rev-vdW-DF2 run on SiH2Cl2/Cu(111) finished: adsorption zero-point energy difference, adsorbed minus free state = -0.05 eV, q_Bader(ads) = -0.18 e, adsorbate-induced work function change, one adsorbate per 0.9 nm² = 0.14 eV, highest unscaled harmonic adsorbate frequency ω_max = 1411 1/cm
rev-vdW-DF2 run on SiCl4 adsorbed on Si-terminated TiSi2(111) (Strukturbericht C54) finished: adsorption zero-point energy difference, adsorbed minus free state = 0.02 eV, q_Bader(ads) = -0.05 e, adsorbate-induced work function change, one adsorbate per 1.36 nm² = -0.07 eV, highest unscaled harmonic adsorbate frequency ω_max = 593 1/cm
rev-vdW-DF2 run on HBr adsorbate on an ε-TaN(10-11) slab with N termination finished: adsorption zero-point energy difference, adsorbed minus free state = 0.02 eV, q_Bader(ads) = -0.14 e, adsorbate-induced work function change, one adsorbate per 1.12 nm² = -0.34 eV, highest unscaled harmonic adsorbate frequency ω_max = 1755 1/cm
rev-vdW-DF2 run on cyclo[CH2CH2CH2CH2CH2] adsorbed on Ni-terminated δ-Ni2Si(100) (axes b < a < c) finished: adsorption zero-point energy difference, adsorbed minus free state = -0.05 eV, q_Bader(ads) = 0.03 e, adsorbate-induced work function change, one adsorbate per 1.05 nm² = -0.63 eV, highest unscaled harmonic adsorbate frequency ω_max = 3006 1/cm